First-principles data

crystal, space group, case, functional, remark, result
ZrN, -, "(10-10)-oriented film, about 8 Å thick, with Hf for the outermost Zr", DFT-r2SCAN, -, mean density of states in a window of roughly ±0.2 eV centred on EF 0.355 states/eV per atom
WGeSi, "P4/mmm, No. 123", -, DFT-PBEsol, -, mean density of states in a window of roughly ±0.2 eV centred on EF 0.185 states/eV per atom
Co, -, "(111)-oriented film, about 10 Å thick, with Cu for the outermost Co", DFT-PBEsol, -, mean density of states in a window of roughly ±0.2 eV centred on EF 0.846 states/eV per atom; degree of spin polarisation around EF -58.44 %; maximum spin magnetic moment on a single atom 1.668 μ_B
TiTaSi2, -, "(100)-oriented film, about 10 Å thick (on the ordered crystal's own axes)", PBE+rVV10L, -, mean density of states in a window of roughly ±0.2 eV centred on EF 0.627 states/eV per atom
hcp Ir, -, -, DFT-PBE, -, mean density of states in a window of roughly ±0.2 eV centred on EF 1.212 states/eV per atom; average Fermi velocity 5.158 10⁵ m/s
Cu3Ni, -, "(111) film, about 8 Å thick, with Ag for the outermost Cu", DFT-PBEsol, doubtful, mean density of states in a window of roughly ±0.2 eV centred on EF 0.384 states/eV per atom
NbMoS4, Cm, "sheet, 3 layers", DFT-PBEsol, -, mean density of states in a window of roughly ±0.2 eV centred on EF 0.498 states/eV per atom
ZrTi2CN2, "I4/mmm, No. 139", -, DFT-PBEsol, -, mean density of states in a window of roughly ±0.2 eV centred on EF 0.380 states/eV per atom; G_VRH 187.0 GPa; Young's modulus (Voigt–Reuss–Hill average) 454.4 GPa; second-order elastic constant C11 482.8 GPa; second-order elastic constant C12 164.4 GPa; second-order elastic constant C13 118.6 GPa
bcc In(110) surface, -, 16.2 Å film, DFT-PBE, -, mean density of states in a window of roughly ±0.2 eV centred on EF 0.555 states/eV per atom
fluorite-type Al2Cu, Fm-3m, "(110) surface, 6.1 Å film", PBE+D4, doubtful, mean density of states in a window of roughly ±0.2 eV centred on EF 0.414 states/eV per atom
HfN(10-10) surface, "P63/mmc, No. 194", 10.9 Å film, DFT-PBE, -, mean density of states in a window of roughly ±0.2 eV centred on EF 0.387 states/eV per atom
AlZnMn2(110) surface, "P4/mmm, No. 123", 3.9 Å film, DFT-PBEsol, -, mean density of states in a window of roughly ±0.2 eV centred on EF 0.916 states/eV per atom; degree of spin polarisation around EF -55.54 %; maximum spin magnetic moment on a single atom 3.629 μ_B
CoPdSi2, P21, -, DFT-PBEsol, -, mean density of states in a window of roughly ±0.2 eV centred on EF 0.440 states/eV per atom
Hf2SSe2Te, Pm, "sheet, 4 layers", PBE+rVV10L, doubtful, mean density of states in a window of roughly ±0.2 eV centred on EF 0.104 states/eV per atom
Au2Ag(010) surface, "Immm, No. 71", 10.2 Å film, DFT-PBE, -, mean density of states in a window of roughly ±0.2 eV centred on EF 0.268 states/eV per atom
TiNb2CN2, I4mm, "(110) surface, 4.4 Å film", rev-vdW-DF2, -, mean density of states in a window of roughly ±0.2 eV centred on EF 0.587 states/eV per atom
GeSi3C3Sn, "R3m, No. 160", -, DFT-PBEsol, -, mean density of states in a window of roughly ±0.2 eV centred on EF 0.130 states/eV per atom; G_VRH 57.19 GPa; Young's modulus (Voigt–Reuss–Hill average) 150.9 GPa; second-order elastic constant C11 234.1 GPa; second-order elastic constant C12 69.15 GPa; second-order elastic constant C13 86.14 GPa
Pt3Se4Te2, P3m1, "sheet, 2 layers", DFT (LDA), doubtful, mean density of states in a window of roughly ±0.2 eV centred on EF 0.285 states/eV per atom
rutile VO2(100) surface, -, 13.6 Å film, DFT (LDA), -, mean density of states in a window of roughly ±0.2 eV centred on EF 0.709 states/eV per atom
Hg2Th, -, "(11-20)-oriented film, about 7 Å thick", DFT-PBEsol, -, mean density of states in a window of roughly ±0.2 eV centred on EF 0.987 states/eV per atom
ReTe2, Pa-3, "(110) surface, 9.2 Å film", DFT-PBE, -, mean density of states in a window of roughly ±0.2 eV centred on EF 0.687 states/eV per atom
MoW2(001) surface, "Fmmm, No. 69", 20.0 Å film, DFT-PBEsol, -, mean density of states in a window of roughly ±0.2 eV centred on EF 0.611 states/eV per atom
TiSi, "P63/mmc, No. 194", -, DFT-PBEsol, doubtful, mean density of states in a window of roughly ±0.2 eV centred on EF 0.532 states/eV per atom
RhCo, Pmmn, -, DFT-r2SCAN, -, mean density of states in a window of roughly ±0.2 eV centred on EF 0.890 states/eV per atom; average Fermi velocity 3.266 10⁵ m/s; degree of spin polarisation around EF -19.84 %; maximum spin magnetic moment on a single atom 1.994 μ_B